{"compound": "Zr-Ag-Ga compound Zr4AgGa", "space_group": "I422", "method": "DFT (LDA)", "density of states within about 0.2 eV of the Fermi level [states/eV per atom]": 1.162}
{"compound": "Rh-In-Sn compound Rh2InSn", "space_group": "P4/mmm", "method": "DFT (r2SCAN)", "density of states within about 0.2 eV of the Fermi level [states/eV per atom]": 0.495, "Drude plasma energy (mean over directions) [eV]": 5.920, "Drude plasma energy (in the basal plane) [eV]": 4.884, "Drude plasma energy (along c) [eV]": 7.577, "resistivity times mean free path, ρλ (mean over directions) [10⁻¹⁶ Ω m²]": 10.98, "resistivity times mean free path, ρλ (in the basal plane) [10⁻¹⁶ Ω m²]": 15.20}
{"compound": "Hf-W-Al compound Hf2WAl3", "space_group": "R-3m", "system": "ε_[0001] = +3%, uniaxial", "method": "DFT (r2SCAN)", "density of states within about 0.2 eV of the Fermi level [states/eV per atom]": 0.579, "energy relative to the unstrained cell [meV/atom]": 11.11, "uniaxial stress, positive in tension [GPa]": 6.849}
{"compound": "La-In-Al compound La2InAl", "space_group": "Fm-3m", "method": "N12-SX", "density of states within about 0.2 eV of the Fermi level [states/eV per atom]": 0.283, "mean Fermi velocity [10⁵ m/s]": 5.542}
{"compound": "HfMnAu4", "space_group": "P4/mmm", "system": "at 16 GPa", "method": "rSCAN", "density of states within about 0.2 eV of the Fermi level [states/eV per atom]": 0.360, "spin polarisation near the Fermi level [%]": 12.97, "largest spin moment on one atom [μB]": 4.078}
{"compound": "zirconium platinum selenide ZrPt2Se6", "space_group": "P-3m1", "system": "pressurized to 8 GPa", "method": "DFT (LDA)", "density of states within about 0.2 eV of the Fermi level [states/eV per atom]": 0.182}
{"compound": "barium iridium oxide Ba2IrO4", "space_group": "I4/mmm", "method": "DFT (LDA)", "density of states within about 0.2 eV of the Fermi level [states/eV per atom]": 0.497}
{"compound": "palladium nickel oxide PdNiO2", "space_group": "R-3m", "system": "(0001) biaxial strain, ε = -1%", "method": "DFT (PBEsol)", "density of states within about 0.2 eV of the Fermi level [states/eV per atom]": 0.598, "mean Fermi velocity [10⁵ m/s]": 3.154, "energy relative to the unstrained cell [meV/atom]": 2.052, "mean in-plane stress, positive in tension [GPa]": -3.280}
{"compound": "NiVP2", "space_group": "P63/mmc", "method": "vdW-DF2", "density of states within about 0.2 eV of the Fermi level [states/eV per atom]": 0.605}
{"compound": "In2SbSe", "space_group": "P4/mmm", "method": "MS2", "density of states within about 0.2 eV of the Fermi level [states/eV per atom]": 0.327}
{"compound": "La-Zn-Ga-Al compound La2ZnGa3Al4", "space_group": "P-4m2", "method": "hybrid DFT (HSE06)", "density of states within about 0.2 eV of the Fermi level [states/eV per atom]": 0.361}
{"compound": "Na2CdSbH", "space_group": "P4/mmm", "method": "DFT (LDA)", "density of states within about 0.2 eV of the Fermi level [states/eV per atom]": 0.180}